DFT results

According to SevenNet-l3i5 (machine-learned potential), HZO (HfZrO4) (P2_1/c, No. 14) has a relative energy E_rel (reference: I-4m2 structure) of 32.19 meV atom⁻¹.

At the rigid-ion Morse (force field) level, quartz (silica) (P3_221, No. 154) shows a relative energy E_rel (reference: I-4m2 structure) of -266.6 meV atom⁻¹.

According to DFT-LDA, zinc-blende SiGe (remark: doubtful: it includes the strain energy of another functional's geometry) has a relative energy E_rel (reference: I-4m2 structure) of -1.40 meV atom⁻¹.

According to DFT (PBE), cubic aluminum antimonide (remark: doubtful: it includes the strain energy of another functional's geometry) has a relative energy E_rel (reference: I-4m2 structure) of -254.0 meV atom⁻¹.

At the LAK level, SnGe (tin germanide) (P6_3mc, No. 186) shows a relative energy E_rel (reference: I-4m2 structure) of -381.2 meV atom⁻¹.